First-principles data

At the HSE06 ΔSCF on r2SCAN+rVV10 geometries level, a Sn atom (bonded to 4 N, and to N of the surface) of intact adsorbed Sn(NMe2)4 on amorphous Si3N4 bearing 4.3 NH2 groups and 4.3 NH groups per square nanometer (adsorbed at an areal density of 0.86/nm²) (remark: not checked against measurements; one small patch, and a learned potential made the glass; the surface is metastable, as it has a lower form; partly dissociated, with a bond stretched by over 18%; a bond of the surface opens; less sure, as electrons probably drifted into a level that the hole pulls down) shows a core-level Sn 3d5/2 binding-energy shift (relative to Sn bonded to 4 N in gaseous Sn(NMe2)4) of -0.42 eV.